{"compound": "CaAcBC2", "space_group": "P21/m", "method": "DFT-r2SCAN", "calculated smallest direct band-gap energy Eg,dir [eV]": 0.70}
{"compound": "hexagonal lithium tetrahydroborate", "method": "r2SCAN+rVV10", "calculated band-gap energy [eV]": 6.79}
{"compound": "Pt4Zn3Al", "space_group": "I4/mmm", "method": "phonons alone in r2SCAN, at 300 K", "electronic mean free path ℓ at room temperature calculated with r²SCAN [nm]": 34.7}
{"compound": "orthorhombic ordered ScGe₀.₂₅Si₀.₇₅", "space_group": "Pmm2", "system": "wavelength: 633, thickness: 10", "method": "PBEsol, for the best-conducting or the mean polarisation", "lowest plasmon energy ħω_p (highest-conductivity or averaged polarization) [eV]": 15.91}